Task: estimate the G0W0@ωB97X-D3(BJ)//ωB97X-D3(BJ) result for gaseous Ru(C2Me2)(CO)4 (name: (2-butyne)tetracarbonylruthenium) (remark: not checked against measurements).
Answer: binding energy of the occupied level numbered 13 from the HOMO, degenerate sets counted once 15.6 eV, binding energy of the occupied level numbered 14 from the HOMO, degenerate sets counted once 16.2 eV, binding energy of the occupied level numbered 15 from the HOMO, degenerate sets counted once 16.2 eV, binding energy of the occupied level numbered 16 from the HOMO, degenerate sets counted once 16.5 eV, binding energy of the occupied level numbered 17 from the HOMO, degenerate sets counted once 18.7 eV and binding energy of the occupied level numbered 18 from the HOMO, degenerate sets counted once 19.1 eV

Task: estimate the TASK result for an O vacancy near the interface of SiO2 on the polar faces of Al0.25Ga0.75N (4.1 Å into the amorphous SiO2 from interface 2, the N face, (000-1), of Al0.25Ga0.75N against SiO2, at a site bonded to 2 Si) (remark: one site in one model; a metastable level in HSE06; the same calculation in HSE06 missed its lab check).
Answer: Et − Ev (+2/+1), Al0.25Ga0.75N 1.04 eV and Et − Ev (+1/0), Al0.25Ga0.75N 0.73 eV

Q: What does r2SCAN on r2SCAN+rVV10 geometries give for an O atom (in HOZn; bonded to H and Zn, and to Hf of the surface) of the adsorbed product of the step O-ZnEt* + H2O → O-Zn(OH)* + C2H6 (earlier: ZnEt2 binds at O-H and loses Et as C2H6) on HfO2(-111) (monoclinic, hydroxylated, 2.3 terminal OH nm⁻² + 2.3 bridging OH nm⁻²) (adsorbed at an areal density of 0.76/nm²) (remark: the product may have lower forms)?
A: The atoms-in-molecules (AIM) charge on O in the ground state is -1.28 e, the Bader charge of O with the core hole (hole charge included) is -0.84 e and the core-hole-induced increase in the adsorbate's Bader electron count (overestimates CT) is 0.29.

Q: What does harmonic transition-state theory on RPBE//rev-vdW-DF2 give for the reaction Al(C2H5)3* → Al(C2H5)2* + C2H5* on Al/Rh-terminated RhAl(110) precovered with 3.0 CH2CHCH2 per nm² (1.01 nm² cell) (remark: it may split as it lands; the barrier may be too high, as the path starts above the reactants' lowest state; no saddle was found on the path; may be too fast, as any rise to the separated fragments isn't counted; the reactant is unbound in this method, so this means little)?
A: The decadic logarithm of the forward rate coefficient in s⁻¹ at 200 °C is 4.4, the decadic logarithm of the forward rate coefficient in s⁻¹ at 300 °C is 5.8 and the decadic logarithm of the forward rate coefficient in s⁻¹ at 400 °C is 6.9.

Q: What does harmonic transition-state theory on RPBE//rev-vdW-DF2 give for the reaction Ir(CH2CHCHCH2)(Cp)* → Ir(CH2CHCCH2)(Cp)* + H* on Ir(211) precovered with 7.7 NH per nm² (simulation cell of 1.82 nm² in the surface plane) (remark: the barrier may be too high, as the path starts above the reactants' lowest state; may be too fast, as any rise to the separated fragments isn't counted; the reactant is unbound in this method, so this means little)?
A: The decadic logarithm of the forward rate coefficient in s⁻¹ at 200 °C is 2.5, the decadic logarithm of the forward rate coefficient in s⁻¹ at 300 °C is 4.3 and the decadic logarithm of the forward rate coefficient in s⁻¹ at 400 °C is 5.6.

Task: estimate the r2SCAN+rVV10 result for the band of the bend of OH bonded to Si (the higher in wavenumber of 2 such; one mode per cell) at the reacting site after the step O-H* + O-Ru(C5H5)* → (O)2Ru* + CpH (earlier: RuCp2 binds at O-H and loses Cp as CpH) on amorphous SiO2 with 4.1 OH/nm² (lateral cell size 1.5 nm²) (remark: not checked against measurements; one small patch, and a learned potential made the glass; the product may have lower forms).
Answer: out-of-plane IR intensity per cell 3.9 km/mol

Q: What does B3LYP-D4/C-PCM give for the scission of the Si-N bond of SiF3-N(SiH3)2 (a Si3N4 model cluster) by OH⁻ in aqueous solution (with 1 more explicit water and 1 M etchant, adduct-forming associative path) (remark: this method missed its lab check; with so few waters the barrier may be far off; ωB97M-V's Si-N barriers are far below those from measured etch rates)?
A: The Gibbs free energy rise ΔG (25 °C, between the two barrier-defining points of ωB97M-V) is 90.4 kJ/mol.

Q: What does DFT-PBEsol give for the band of the antisymmetric Mo-O stretch of O bonded to Mo and Y (2 modes per cell) at the reacting site after the step O-H* + MoO2Cl2 → O-MoO2Cl* + HCl on hydroxylated bixbyite Y2O3(111) surface with 3.1 bridging OH/nm² (lateral cell size 1.9 nm²) (remark: such values missed their lab check in r2SCAN+rVV10; the product may have lower forms)?
A: The harmonic vibrational frequency (intensity-weighted average) is 898 cm^-1.

Task: estimate the rev-vdW-DF2 result for the reaction Hf(CH3O)(MeCp)2(NH)* + H* → Hf(MeCp)2(NH)* + CH3OH* on Hf/N-terminated HfN(100) (remark: this method puts whole depositions too far uphill; an adsorbate's ring lies on the surface, and has nearly left its metal).
Answer: ΔE_rxn (species adsorbed separately) 1.10 eV

Task: estimate the DFT-r2SCAN result for B segregant at the Σ11 (113)[1-10] STGB in fcc Au (0.71 nm² per solute atom) (remark: this method missed its lab check).
Answer: solute binding energy at the most stable site relative to an interstitial site in bulk Au, negative if bound -0.41 eV

Task: estimate the harmonic transition-state theory on optB88-vdW//rev-vdW-DF2 result for the reaction SiHCl3* → SiHCl2* + Cl* on Si-terminated C54-TiSi2(111) precovered with 4.4 CH3CH(CH3)O per nm² (1.36 nm² cell) (remark: the same calculation in rev-vdW-DF2 missed its lab check on clean surfaces' barriers; the layer has a lower arrangement that the search missed; the surface itself rearranges; counts from the reactant's rearranged layer; the search may have missed a lower arrangement of the layer; the barrier may be too low, as DFT didn't follow the whole path; a lower path may have been missed).
Answer: log10 of the reactive sticking coefficient at 300 °C, neglecting site blocking by the layer -13.8

Q: What does r2SCAN on PBEsol geometries give for Cu randomly substituted for Ti in TiN [Fm-3m, no. 225] (defect-to-lattice-site ratio 12.0:100, corresponding to 24% of the titanium positions)?
A: The DOS at EF is 0.24 states/(eV atom).

Q: What does harmonic transition-state theory on r2SCAN+rVV10//rev-vdW-DF2 give for dissociation of adsorbed HI into adsorbed H and I on Si-terminated NbSi2(10-12) precovered with 5.2 I per nm² (simulation cell of 1.53 nm² in the surface plane) (remark: the same calculation in rev-vdW-DF2 missed its lab check on clean surfaces' barriers; the surface itself rearranges; any barrier to entering the layer is left out; the saddle is mainly another motion than the bond's breaking)?
A: The log10 of the reactive sticking coefficient at 300 °C, neglecting site blocking by the layer is -0.1.

Q: What does ωB97M-V/SMD//B3LYP-D4 with 12 explicit outer waters give for the aqueous equilibrium [Fe(C2H3N3)2(H2O)4]³⁺ ⇌ [Fe(C2H3N3)2(OH)(H2O)3]²⁺ + H⁺ (ligand, in any protonation state: 1,2,4-triazole) (remark: this method missed its lab check; the method's mean absolute error on like measurements is 1.6 log units)?
A: The −log Ka at 25 °C is -1.5 and the standard molar Gibbs energy of reaction at 25 °C is -8.3 kJ/mol.

Q: What does r2SCAN ΔSCF on r2SCAN+rVV10 geometries give for a surface Rh atom (bonded to 9 Rh, and to C of the adsorbate; 0.1 Å above the adsorbate-free surface's top heavy atom; one of 5 alike) beside intact adsorbed dicobalt hexacarbonyl tert-butylacetylene on clean Rh(111) surface (adsorbed at an areal density of 1.01/nm²) (remark: its lab check passed, but had no case like this; partly dissociated, with a bond stretched by over 18%; at best metastable, as a reacted form is lower)?
A: The Rh 3d5/2 binding energy (referenced to the Fermi level, calibrated to one measured line) is 307.24 eV, the Rh 3d5/2 binding energy shift relative to the substrate peak is 0.02 eV, the ΔBE_initial(Rh 3d5/2) vs. substrate peak is -0.26 eV and the final-state component of the Rh 3d5/2 CLS (referenced to the substrate line) is 0.28 eV.

Task: estimate the r2SCAN-D4//ωB97X-D3(BJ) result for the gas-phase dissociation LaEt2(NH2) → LaEt(NH2) + C2H5 (remark: not checked against measurements).
Answer: energy required to break the bond at T = 0 K 2.37 eV

Task: estimate the DFT-r2SCAN result for the complex formed by hydrogen in an interstitial position and an oxygen vacancy in hexagonal La2O3 [P-3m1, no. 164] (charge +1, at a 6-fold site of O, D3d symmetry, local vibrational mode: the 2nd highest of 2, 2-fold degenerate) (remark: the H fills the vacancy).
Answer: harmonic frequency 720 cm^-1 and harmonic vibrational frequency (70-site supercell, single k-point) 723 cm^-1

Task: estimate the r2SCAN + one-dimensional multiphonon theory with HSE06 coupling result for the complex formed by hydrogen in an interstitial position and substitutional fluorine on the oxygen site in ordered Hf0.5Zr0.5O2 [Pc, no. 7] (at an O site coordinated by 1 Hf and 2 Zr (mean distance 2.11 Å), magnetic moment 1 μB in charge state +1 and 0 μB in charge state 0, metastable configuration in charge state +1) (remark: one charge is never the lowest (negative U); the host also self-traps holes; from an extrapolated curve; depends on where the coupling is taken; such values missed their lab check badly, and real capture can be far faster).
Answer: direct multiphonon-emission cross section for valence-band hole capture at room temperature, q = 0 9.5e-15 cm²

Task: estimate the DD-PBE0 on HSE06 geometries result for the bismuth–vacancy pair in Ge (at the measured lattice, charge 0, spin 1/2, about Cs symmetry, nucleus: Ge with 4 Ge at 2.45 to 2.48 Å, 4.2 Å from the atom with the most spin, mean of 2 alike) (remark: probably depends on the cell's size; sensitive to the k-mesh; rough, as it's sensitive to the k-mesh; the isotropic part lacks core polarization).
Answer: isotropic hyperfine coupling A_iso of the ⁷³Ge nucleus -2.82 MHz and ⁷³Ge dipolar hyperfine constant T (A∥ = a_iso + 2T) -1.23 MHz

Q: What does DFT-r2SCAN give for Rh on Si's site in TaSi2 [P6222] (rich limits set by the pure elements or spontaneous vacancies, ignoring other compounds) (remark: not checked against measurements)?
A: The solution energy of Rh under Ta-rich conditions, relative to bulk Rh is -0.01 eV and the solution energy of Rh under Si-rich conditions, relative to bulk Rh is 0.68 eV.

Task: estimate the r2SCAN with half a core hole result for an O atom (neighbours In at 2.14 Å (which has 5 O), In at 2.16 Å (5 O), In at 2.30 Å (6 O), In at 2.33 Å (6 O)) in a-In-Zn-O (cation ratio In:Zn = 2:1) (defect-free, melt-quenched sample 7, broadened by 1 eV, energy scale aligned to the experimental peak of ZnO) (remark: not checked against measurements; a learned potential made the glass).
Answer: O K-edge absorption intensity at the top of peak 1 of 3 (as a cross section) 1.23 Mb, O K-edge absorption cross section at the 2nd of 3 peaks 0.86 Mb and O K-edge XAS peak height (absolute cross section, 3rd of 3 peaks) 0.87 Mb

Task: estimate the r2SCAN ΔSCF on r2SCAN+rVV10 geometries result for a surface In atom (bonded to 5 O, and to O of the adsorbate; 1.4 Å below the adsorbate-free surface's top heavy atom) beside reacted acetylacetone (enol) (split into C5H7O2 (on In) and H (on O)) on hydroxylated bixbyite In2O3(111) surface with 3.4 bridging OH groups per nm² (adsorbed at an areal density of 0.56/nm²) (remark: its calibration, in a metal, may not carry over; other products may be lower).
Answer: EB(In 3d5/2) (adsorbate-free surface E_vac = 0, calibrated to one experimental line) 448.36 eV

Q: What does DFT-r2SCAN give for substitutional palladium on the aluminum site in ordered Sc0.125Al0.875N [Cm, no. 8] (ordered compound, not a random alloy, Wyckoff site 2a, 4 × N at d_avg = 1.91 Å) (remark: the spin is unsure)?
A: The no. of unpaired electrons for defect charge +2 is 1, the no. of unpaired electrons for defect charge -1 is 2, the no. of unpaired electrons for defect charge -2 is 1, the no. of unpaired electrons for defect charge -3 is 0.0, the on-site magnetic moment of Pd in the +2 charge state, integrated over the PAW sphere is 0.32 μB and the on-site magnetic moment of Pd in the -1 charge state, integrated over the PAW sphere is 1.03 μB.

Q: What does RPBE on r2SCAN geometries give for Ge in solid solution in Ni3Si [Pm-3m, no. 221] (Δμi ≤ 0 and vacancy E_f ≥ 0 as the only bounds on the rich limits, no limits from other compounds) (remark: the same calculation in r2SCAN missed its lab check; this route is in doubt)?
A: The Ni-rich equilibrium activation enthalpy of diffusion via V_Ni, with its most stable site as the zero of energy is 3.73 eV and the equilibrium activation energy Q for diffusion via Ni vacancies in the Si-rich limit, measured from its lowest-energy site is 1.49 eV.